Simulation summary

Crystal & Space group & Case & Theory & Remark & Result \\
\hline
tetragonal V-Pd compound VPd(100) slab & P4/nmm, no. 129 & film thickness 9.2 Å & r2SCAN & doubtful: the cells may be in different spin or electronic states, so their differences needn't come from the stated change & electronic density of states near the Fermi level (within about 0.2 eV) 0.764 states/eV per atom \\
TaMo3Se7Te & Cm & neutral Mo vacancy (next to 5 Se and 1 Te), 24-atom cell & mBEEF & - & electronic density of states near the Fermi level (within about 0.4 eV) 0.410 states/eV per atom \\
rhombohedral AsP$_{3}$ & R3, no. 146 & - & PET-OMat-S (machine-learned potential) & - & Hill-averaged shear modulus G$_{H}$ 25.40 GPa; VRH Young's modulus 62.22 GPa; elastic stiffness c11 65.41 GPa; elastic stiffness c12 17.91 GPa; elastic stiffness c13 26.02 GPa; elastic stiffness c33 69.27 GPa \\
Al2S3 & C2/m & (100) surface, 14.9 Å film & HSE06 & - & surface energy σ 0.18 J/m² \\